DFT results

Compound	Space group	Case	Theory	Result
silver tantalate (AgTaO3)	R-3c	-	PBE	unit-cell parameter a 5.565 Å; length of lattice vector c 13.93 Å
body-centered cubic tantalum	-	Hf on a lattice site, 3.12% Hf	r2SCAN	unit-cell parameter a 3.315 Å; mean dopant-site bond length (CN = 8) 2.918 Å; volume change per atom 0.629 %